First-principles data

## silver platinum iodide (Ag2PtI6) (P-31m)
r2SCAN+D4 results
magnetic moment per atom: 0.00 μ_B/atom

## lithium magnesium vanadium nitride (Li4Mg3V2N6) (C2/m)
r2SCAN+rVV10 results
magnetic moment per atom: 0.00 μ_B/atom

## Zr2Mo3Co (R-3m)
DFT-r2SCAN results
magnetic moment per atom: 0.00 μ_B/atom

## boron trioxide (I213)
DFT-PBE results
magnetic moment per atom: 0.00 μ_B/atom